First-principles data

Q: What does r2SCAN, of the electrons alone, at long wavelengths give for Pb₂SnClF₅ (Cm)?
A: The birefringence Δn is 0.024 and the refractive index (RI) is 1.977.

In the lab, SiO2 (P41212) shows a size of the birefringence of 0.003 (β-cristobalite (low), at 589 nm) and a refractive index of 1.484 (α-cristobalite, at 589.2 nm).
Task: estimate the r2SCAN, of the electrons alone, at long wavelengths result for alpha-cristobalite SiO₂.
Answer: birefringence Δn 0.006 and refractive index (RI) 1.510

Q: What does r2SCAN, of the electrons alone, at long wavelengths give for PtGa2Se4 (I4/m)?
A: The birefringence Δn is 0.117 and the refractive index (RI) is 2.916.

Q: What does r2SCAN, of the electrons alone, at long wavelengths give for CaMgSi (F4̄3m)?
A: The birefringence Δn is 0.000 and the refractive index (RI) is 3.310.